First-principles data

Calculations on ScTaO4 (space group Pc) with PBEsol (remark: doubtful) yield a harmonic mean of the directional hole effective masses of 3.679 mₑ.